{"compound": "rhombohedral AsTe3", "space_group": "R-3m", "method": "r²SCAN+rVV10", "remark": "metallic, and in good metals electrons carry most of the heat", "K/G": 5.16, "longitudinal wave velocity [km s⁻¹]": 3.42, "transverse sound velocity [km s⁻¹]": 1.34, "average acoustic velocity [km s⁻¹]": 1.52, "TD [K]": 149, "amorphous limit of the lattice thermal conductivity [W/m-K]": 0.37}